First-principles data

Within MACE-MPA-0 (machine-learned potential), barium copper oxide (Ba₃Cu₂O₆) (space group No. 139) (remark: without LO-TO splitting) is found to have a top zone-centre optical mode of 374 1/cm. Within LDA, a neutral O interstitial in MgLaSn (space group I4/mmm) (30-atom cell, from the pure elements) (remark: doubtful: it includes the strain energy of another functional's geometry) is found to have a formation energy of -4.79 eV.